Computed values

DFT-PBEsol run on (100) orthorhombic YPd2Si surface (space group Pnma, #62), 7.3 Å thin film finished: specific surface energy = 1.86 J m⁻²